DFT results

| Compound | Case | Theory | Remark | log10[uptake rate on Ru(0001) / uptake rate on HfO2] at 150 °C | log10[uptake rate on Ru(0001) / uptake rate on HfO2] at 250 °C | log10[uptake rate on Ru(0001) / uptake rate on HfO2] at 350 °C |
|---|---|---|---|---|---|---|
| bare Ru(0001) vs. a-HfO2 (6.7 OH/nm²) | initial uptake of tricarbonyl(trimethylenemethane)ruthenium after the inhibitor acetylacetone (enol) (100 Pa; a full layer wherever it stays), 10 Pa precursor partial pressure | transition-state theory on r2SCAN+rVV10 (no better than guessing on published processes) | this method missed its lab check on sticking probabilities; first steps on ideal surfaces, not a film's selectivity; one patch of a glass that a learned potential made; this approach missed its lab check on selectivity; uptake on Ru(0001) is rough | 19.1 | 15.4 | 12.9 |